W₃Mo₂ [R3̄m, no. 166]; GGA-PBE; electronic density of states near the Fermi level (within about 0.2 eV) 0.490 states/eV per atom
RuMo [P3̄m1, no. 164], on the lattice of RuIr; r²SCAN; electronic density of states near the Fermi level (within about 0.2 eV) 0.826 states/eV per atom; average vF 4.728 10⁵ m/s; direction-averaged Drude plasma frequency 6.984 eV; intraband plasma frequency ωp (E ∥ ab) 7.600 eV; ħω_p,c 5.554 eV; bulk resistivity × MFP, directional mean 6.067 10⁻¹⁶ Ω m²
B2 WMo; PBEsol+SOC; electronic density of states near the Fermi level (within about 0.2 eV) 0.511 states/eV per atom; average vF 6.300 10⁵ m/s
ZrAl3 [Pm-3m], on the lattice of ZrIr3; optB88-vdW; electronic density of states near the Fermi level (within about 0.2 eV) 0.395 states/eV per atom; average vF 7.954 10⁵ m/s
NbTa2CN2 [P-6m2], on the lattice of NbW2CN2; GGA-PBE; electronic density of states near the Fermi level (within about 0.2 eV) 0.377 states/eV per atom
CsCl-type YIr; DFT-LDA (remark: doubtful: the k-mesh, or the interpolation on it, may be too coarse); electronic density of states near the Fermi level (within about 0.2 eV) 0.242 states/eV per atom; average vF 2.358 10⁵ m/s
beta-cobalt monoaluminide; GGA-PBEsol; electronic density of states near the Fermi level (within about 0.2 eV) 0.420 states/eV per atom; average vF 3.211 10⁵ m/s; direction-averaged Drude plasma frequency 4.033 eV; bulk resistivity × MFP, directional mean 16.98 10⁻¹⁶ Ω m²
Nb₂ZrC [P6₃/mmc, no. 194], on the lattice of Nb2InC; r²SCAN; electronic density of states near the Fermi level (within about 0.2 eV) 0.949 states/eV per atom